{"compound": "intermetallic MgCoPt₂", "space_group": "P4/mmm, No. 123", "method": "r2SCAN meta-GGA", "mean Bader basin volume (Mg) [Å³]": 5.2, "mean Bader basin volume (Co) [Å³]": 10.0, "mean Bader basin volume (Pt) [Å³]": 21.3}
{"compound": "Ta5Nb6Pt", "space_group": "Immm", "method": "r2SCAN meta-GGA", "mean Bader basin volume (Ta) [Å³]": 18.2, "mean Bader basin volume (Nb) [Å³]": 16.4, "mean Bader basin volume (Pt) [Å³]": 23.1}